We ran DFT-LDA on a sheet of SnSeTe (remark: doubtful) and found that its work function is 5.21 eV.
We ran DFT (PBEsol) on FeVO4 in F222 (at the lattice parameters of FeNbO4) and found that its net moment is 0.00 μB/atom.
When hcp Hf (-1.5% equibiaxial strain in (10-10)) is calculated with DFT (PBE), the lowest optical phonon at the zone centre (negative if imaginary) is 80.69 cm⁻¹.
When Cs2LiInCl6 in R-3m (-0.8% biaxial strain in the (0001) plane) is calculated with DFT (PBEsol), the hole mass (harmonic mean over directions) is 1.524 m_e, the energy relative to the unstrained cell is 0.576 meV/atom and the mean in-plane stress, positive in tension is -0.344 GPa.
When body-centered cubic Ni is calculated with DFT (PBE), the net moment is 0.55 μB/atom. When Ni (bcc, Im-3m) is measured, the saturation moment per atom is 0.52 μB (film, grown on GaAs(100), thickness up to 3.5 nm).
We ran DFT-LDA on monoclinic ZrO2 in P21/c (+2.25% equibiaxial strain in (001)) (remark: doubtful) and found that its hole mass (harmonic mean over directions) is 2.395 m_e.
We ran MACE-MPA-0 (machine-learned potential) on PbZrO2Se in P4/mmm and found that its shear modulus (Hill average) is 45.28 GPa, its Young's modulus (Hill average) is 118.2 GPa, its elastic constant C11 is 244.1 GPa, its elastic constant C12 is 93.83 GPa, its elastic constant C13 is 35.19 GPa and its elastic constant C33 is 143.8 GPa.
We ran DFT-LDA on LaYAl2O6 in I-42m and found that its theoretical smallest direct gap is 3.593 eV.
When V2TeO6 in P42/mnm is calculated with PBE+U, the volume is 11.2 Å³/atom.
When WC-type VN in P-6m2 is calculated with CHGNet 0.3.0 (machine-learned potential) (remark: without LO-TO splitting), the top optical phonon is 339 cm-1.
When GeSi5 in P3m1 (at the lattice parameters of SnSi5) is calculated with DFT (PBEsol), the shear modulus (Hill average) is 55.93 GPa, the Young's modulus (Hill average) is 128.6 GPa, the elastic constant C11 is 142.1 GPa, the elastic constant C12 is 25.10 GPa and the elastic constant C13 is 17.12 GPa.
We ran DFT (PBE) on IrNiSi2 in Pmc21 and found that its lattice constant a is 3.307 Å, its lattice constant b is 5.974 Å, its lattice constant c is 5.427 Å, its density is 9.511 g/cm³ and its mean distance to the nearest neighbour is 2.346 Å.
When Y6ScInN8 in C2/m (-1.2% uniaxial strain along [001]) is calculated with DFT-LDA, the volume is 13.3 Å³/atom.
We ran PET-OMat-S (machine-learned potential) on laffittite (AgHgAsS3) (-1% equibiaxial strain in (001)) and found that its energy relative to the unstrained cell is 0.943 meV/atom and its mean in-plane stress, positive in tension is -0.649 GPa.
We ran PET-OMAD-S (machine-learned potential) on C3Si in P-4m2 and found that its volume is 7.9 Å³/atom.
We ran HSEsol on ordered Sn0.2Si0.8 in Cm (-2.4% equibiaxial strain in (001)) and found that its theoretical band gap is 0.17 eV.
When Sr2TiSnO6 in P4/mmm is calculated with DFT (PBE) (remark: doubtful: it includes the strain energy of another functional's geometry), the energy of formation is -2.63 eV/atom.
When Be2Zn3S3Se2 in R3m is calculated with MACE-MPA-0+D3(BJ) (machine-learned potential), the shear modulus (Hill average) is 34.67 GPa, the Young's modulus (Hill average) is 90.69 GPa, the elastic constant C11 is 126.4 GPa, the elastic constant C12 is 61.44 GPa, the elastic constant C13 is 43.69 GPa and the elastic constant C33 is 158.6 GPa.
When TiSiC2 in P3m1 (+2% equibiaxial strain in (0001)) is calculated with DFT (PBE), the lattice constant a is 3.314 Å, the lattice constant c is 5.034 Å, the density is 3.467 g/cm³, the mean distance to the nearest neighbour is 1.933 Å, the shortest distance from C to its first shell of neighbours is 1.886 Å and the longest distance from C to its first shell of neighbours is 2.128 Å.
When ordered SnS1.25Se0.75 in P3m1 is calculated with PET-OMat-S+D3(BJ) (machine-learned potential), the elastic constant C44 is 8.70 GPa and the Poisson's ratio (Hill average) is 0.257.
When ordered CuSnAs0.25P0.75 in P-43m is calculated with r2SCAN meta-GGA, the energy of formation is 0.38 eV/atom.
We ran r2SCAN meta-GGA on KScPb2O6 in Amm2 (at the lattice parameters of KScTi2O6) and found that its theoretical band gap is 0.86 eV.
When Ga2NP in P-4m2 (-2.4% uniaxial strain along [100]) is calculated with SCAN, the energy relative to the unstrained cell is 4.337 meV/atom and the uniaxial stress, positive in tension is -4.156 GPa.
We ran MACE-MPA-0 (machine-learned potential) on wurtzite SiGe in P63mc (-3.6% uniaxial strain along [0001], other dimensions held) and found that its lowest optical phonon at the zone centre (negative if imaginary) is 89.56 cm⁻¹.